Q: What does r²SCAN give for monoclinic K<sub>6</sub>Ti<sub>2</sub>O<sub>7</sub>(001) surface [P2<sub>1</sub>/c] (O termination above K and TiO)?
A: The shift of the outer O atoms toward the vacuum, relative to the slab midplane is -0.09 Å.

Task: estimate the r²SCAN result for orthorhombic RbOH(130) surface [Cmc2<sub>1</sub>] (RbH termination above O).
Answer: shift of the outer H atoms toward the vacuum, relative to the slab midplane 0.13 Å and shift of the outer Rb atoms toward the vacuum, relative to the slab midplane -0.21 Å

Task: estimate the r²SCAN result for xenotime-type ScAsO<sub>4</sub>(110) surface (2 O termination above ScAs).
Answer: shift of the outer O atoms toward the vacuum, relative to the slab midplane 0.06 Å

Q: What does r²SCAN give for hexagonal TmIrSn(10-10) surface [P-62m] (Tm termination above Ir)?
A: The shift of the outer Tm atoms toward the vacuum, relative to the slab midplane is -0.20 Å.

Task: estimate the r²SCAN result for rhombohedral LiRuF<sub>6</sub>(10-14) surface [R-3] (F termination above F).
Answer: shift of the outer F atoms toward the vacuum, relative to the slab midplane 0.06 Å

Q: What does r²SCAN+rVV10 give for monoclinic CsSbSe<sub>2</sub>(110) surface [P2<sub>1</sub>/c] (CsSe termination above SbSe)?
A: The shift of the outer Se atoms toward the vacuum, relative to the slab midplane is -0.14 Å and the shift of the outer Cs atoms toward the vacuum, relative to the slab midplane is -0.17 Å.

Q: What does r²SCAN give for the (10-11) surface of Pr5Sn3 [P63/mcm] (ending in half a plane of Pr over Sn, Pr, PrSn, Pr, Sn and 2 Pr)?
A: The shift of the outer Pr atoms toward the vacuum, relative to the slab midplane is -0.37 Å.

Q: What does r²SCAN give for TlNO<sub>3</sub>-III(010) surface [Pnma] (a half layer of Tl termination above O, N<sub>2</sub>O<sub>4</sub>, O, 2 Tl and O)?
A: The shift of the outer Tl atoms toward the vacuum, relative to the slab midplane is -0.20 Å.

Task: estimate the r²SCAN result for melilite-type Y<sub>2</sub>Be<sub>2</sub>GeO<sub>7</sub>(101) surface (BeO (out of BeO<sub>2</sub>) termination above O (out of BeO<sub>2</sub>) and YO).
Answer: shift of the outer O atoms toward the vacuum, relative to the slab midplane 0.05 Å and shift of the outer Be atoms toward the vacuum, relative to the slab midplane -0.16 Å

Task: estimate the r²SCAN result for orthorhombic BaSr<sub>2</sub>FeO<sub>5</sub>(001) surface [Immm] (Sr termination above O).
Answer: shift of the outer Sr atoms toward the vacuum, relative to the slab midplane -0.18 Å

Q: What does r²SCAN give for monoclinic Sr<sub>2</sub>ZnAl<sub>3</sub>(010) surface [Cm] (Sr<sub>2</sub>ZnAl<sub>3</sub> termination above Sr<sub>2</sub>ZnAl<sub>3</sub>)?
A: The shift of the outer Sr atoms toward the vacuum, relative to the slab midplane is 0.20 Å and the shift of the outer Zn atoms toward the vacuum, relative to the slab midplane is -0.18 Å.

Task: estimate the r²SCAN result for monoclinic Ba<sub>2</sub>Sn<sub>3</sub>O<sub>8</sub>(100) surface [C2/m] (Ba termination above O).
Answer: shift of the outer Ba atoms toward the vacuum, relative to the slab midplane -0.26 Å